Simulation summary

Task: estimate the rev-vdW-DF2 with spin-orbit coupling result for 2L MgBr₂ with antiparallel AbC-AcB stacking order (registry given bottom first, anions in caps) (remark: not checked against measurements).
Answer: atom-averaged electrostatic potential of the upper layer minus that of the lower layer -1.6 mV